Computed values

| Crystal | Space group | Case | Method | Remark | Result |
|---|---|---|---|---|---|
| hexagonal lanthanum(III) oxide | P-3m1 | N_O-N_O | HSE | a level of N_O–N_O may be missing; shallow levels aren't counted | lowest stable q -2 e |
| indium(III) phosphide (InP) | - | V_In-Se_P | HSE | Se_P–v_In(+1) can rearrange into a lower defect; Se_P–v_In can rearrange into a lower defect; v_In(0) can rearrange into a lower defect; the host may rearrange around v_In(0); v_In can rearrange into a lower defect | binding energy of the complex (Se_P^+ + V_In^0 -> (Se_P–V_In)^+, isolated defects minus complex) 0.45 eV |